According to DFT (r2SCAN), hcp Ca in P63/mmc has a polycrystalline shear wave velocity of 2.140 km/s and a Debye temperature from elastic wave velocities of 203.0 K. As measured, Ca (Fm-3m) has a Debye temperature of 220 K (calorimetric). As measured, Ca (fcc (A1), Fm-3m) has a transverse speed of sound of 2210 m/s (348 K).

According to WC, Cs2 O5 S1 Se1 in P1 (remark: doubtful: it includes the strain energy of another functional's geometry) has a formation energy from the elements of -1.46 eV/atom.

According to rVV10, CrIrTe in Cmcm (+1.2% shear strain between [010] and [001]) (remark: without LO-TO splitting) has a top zone-centre optical mode of 323 cm-1.

At the DFT (r2SCAN) level, tetragonal indium(I) tetrafluoroborate (InBF<sub>4</sub>) in #121 shows a calculated bandgap of 4.59 eV.

According to hybrid DFT (HSE06), cubic AuSnSb in #198 has a calculated bandgap of 0.00 eV.

According to DFT (PBEsol), monoclinic KIBr in #12 (remark: doubtful) has a m<sub>h</sub>* (harmonic average over directions) of 1.866 m_0.

At the rVV10 level, monoclinic PbCr<sub>2</sub>I<sub>6</sub> in #12 shows a density of states within about 0.2 eV of the Fermi energy of 0.787 states/eV per atom, a spin polarization near the Fermi level of 100 % and a maximum site-projected spin moment of 3.786 μ_B.

At the DFT (PBEsol) level, orthorhombic ordered Zn<sub>2</sub>Ga<sub>0.5</sub>Al<sub>0.5</sub> in #47 shows a lowest ω<sub>opt</sub>(Γ) (< 0 if imaginary) of 63.04 cm-1.